Calculated properties

crystal & case & method & remark & change in transition-state energy from the clean surface, with both energies relative to the gas [eV] \\
\hline
MoO$_2$Cl$_2$* + Si* → MoO$_2$Cl* + SiCl* on Mo(321) (5.4 Si/nm² precoverage) & A = 1.11 nm² & RPBE//rev-vdW-DF2 & the barrier may be too low, as DFT didn't follow the whole path & 3.06 \\